Computed values

formula; space group; method; density of states at the Fermi level with spin-orbit coupling [per eV per atom]; cohesive energy with SOC [eV atom⁻¹]
HfZrMnIr; F-43m; DFT-r2SCAN; 0.19; 5.86